DFT results

Compound & Symmetry & Functional & Magnetic moment [μB/atom] \\
\hline
tetragonal Al$_{3}$MnLa & I$\bar{4}$m2 & r2SCAN & 0.78 \\